Crystal & System & Theory & Remark & QCC C_Q for In-115 [MHz] & η (EFG) \\
\hline
low-density amorphous structure of InGaZnO4 at 5.53 grams per cubic centimetre & In atom (with a share of the trapped electrons; neighbours O at 2.13, 2.18, 2.24 and 2.26 Å; nearest metal In at 2.81 Å; 3.74 Å from the defect) at interstitial H (charge -1; as a hydroxyl; nearest metals Zn at 2.3 Å, In at 2.5 Å, In at 2.6 Å, In at 3.0 Å and Ga at 3.5 Å) & LAK on r2SCAN geometries & such values missed their lab check, which had only other elements; a learned potential made the glass; metals trap two of the electrons, and in HSE06 such forms are almost never as stable as charge +1; includes a lasting rearrangement of the glass; the sign means little, as η is near 1 & -199 & 0.92 \\